First-principles data

Formula, System, Functional, Remark, Radial distance r from the vacancy site to each of the 4 nearest Al atoms [angstrom]
sapphire (alumina), "V_O, charge state +2", r2SCAN, a lower structure may have been missed; this charge state may not be the stable one, 2.14